DFT results

r²SCAN run on PdNiCuIn₂ (P3m1, No. 156), neutral Cu_Pd defect (next to 3 Cu, 5 In and 3 Ni), 30-atom host supercell finished: electronic density of states near the Fermi level (within about 0.4 eV) = 0.467 states/eV per atom
OFR2 run on oP10-CrB₄ finished: electronic density of states near the Fermi level (within about 0.4 eV) = 0.121 states/eV per atom